Computed values

BaSrO4 (Cmmm), -1% isotropic strain within the (100) plane; r2SCAN+D4; lowest optical phonon at the zone centre (negative if imaginary): -100.7 cm⁻¹; mean electronic relative permittivity: 3.267; long-wavelength refractive index (mean over directions): 1.808